Simulation summary

Q: What does PBEsol give for CaNiN (P42/mmc)?
A: The theoretical bandgap is 0.0 eV.

Task: estimate the HSE06 result for Ir₃WO₈ (Immm).
Answer: theoretical bandgap 0.0 eV

Task: estimate the HSE06@PBE result for B1 NaH.
Answer: theoretical bandgap 4.9 eV

Q: What does vdW-DF-cx give for ZrMoS2Te2 (P-6m2)?
A: The theoretical bandgap is 0.0 eV.

Task: estimate the OFR2 result for Y₃TiCo₈ (R3m) (under 2.5 GPa pressure) (remark: doubtful).
Answer: theoretical bandgap 0.0 eV

Q: What does HSE06 give for Mg₉Te₂SeC₉ (P6̄2m)?
A: The theoretical bandgap is 0.6 eV.

Q: What does r2SCANh give for Pb2CdSTe2 (I4/mmm)?
A: The theoretical bandgap is 0.7 eV.

In experiments on CuAl0.5Ga0.5Se2 (alloy), the band gap is 2.21 eV (single crystal, 10 K, from A exciton series, wavelength-modulated reflectivity).
Q: What does HSE06 give for Cu₂GaAlSe₄ (Aem2)?
A: The theoretical bandgap is 0.8 eV.